DFT results

1. monoclinic barium strontium germanide Ba3Sr5Ge16 in Pm: r2SCAN directionally averaged hole effective mass (harmonic mean) 0.367 mₑ
2. Sr2ScAgO4 in P4/mmm: r2SCAN directionally averaged hole effective mass (harmonic mean) 0.894 mₑ
3. trigonal BaZnOTe in P3m1: r2SCAN+rVV10 directionally averaged hole effective mass (harmonic mean) 0.312 mₑ
4. Cs2Rb2OAt2 in I4/mmm: PBEsol (remark: doubtful) directionally averaged hole effective mass (harmonic mean) 1.435 mₑ
5. tetragonal barium scandium sulfide Ba3Sc2S6 in I4/mmm: r2SCAN directionally averaged hole effective mass (harmonic mean) 0.649 mₑ
6. tetragonal gold copper titanium sulfide Au2Cu2TiS4 in I-42m: r2SCAN directionally averaged hole effective mass (harmonic mean) 0.991 mₑ
7. tetragonal cesium gold chloride Cs3AuCl2 in I4/mmm: PBEsol directionally averaged hole effective mass (harmonic mean) 0.647 mₑ, arithmetic mean of the Voigt and Reuss shear moduli 5.94 GPa, E_VRH 15.46 GPa, elastic stiffness coefficient c11 20.46 GPa, elastic stiffness coefficient c12 14.43 GPa
8. tetragonal NaBaSeF in P4/nmm: r2SCAN (remark: doubtful) directionally averaged hole effective mass (harmonic mean) 1.036 mₑ
9. Na2BiIO6 in Fm-3m: LDA (remark: doubtful) directionally averaged hole effective mass (harmonic mean) 0.584 mₑ
10. Ba3Sr3P3ICl2 in Cm: r2SCAN (remark: doubtful: two programs disagree under PBEsol) directionally averaged hole effective mass (harmonic mean) 2.457 mₑ
11. monoclinic KSbTe2 in C2/c: PBEsol (remark: doubtful) directionally averaged hole effective mass (harmonic mean) 1.237 mₑ
12. orthorhombic Al5BiAs2Se3 in Pmm2: MS1 directionally averaged hole effective mass (harmonic mean) 0.263 mₑ, mixing enthalpy with respect to Pmm2 Al5As3Se3 and Pmm2 Al5Bi3Se3 19.04 meV/atom
13. tetragonal gold aluminum sulfide AuAlS2 in I-42d: r2SCAN directionally averaged hole effective mass (harmonic mean) 0.765 mₑ
14. monoclinic LaSO3Cl in P2_1/m: LDA (remark: doubtful) directionally averaged hole effective mass (harmonic mean) 5.596 mₑ
15. tetragonal rubidium cadmium fluoride Rb2CdF4 in I4/mmm: vdW-DF2 (remark: doubtful) directionally averaged hole effective mass (harmonic mean) 1.814 mₑ
16. NaAgPtH6 in P312: r2SCAN directionally averaged hole effective mass (harmonic mean) 0.598 mₑ